Simulation summary

C2H4 adsorbed on the amorphous SiO2 surface carrying 4.1 OH per square nanometre, molecularly adsorbed at 0.69 per nm²
functional: r²SCAN+rVV10
remark: this method missed its lab check; one small patch, and a learned potential made the glass; the surface is metastable, as it has a lower form; at best metastable, as a reacted form is lower in r2SCAN+rVV10
adsorption energy, negative when adsorption is favourable: -0.41 eV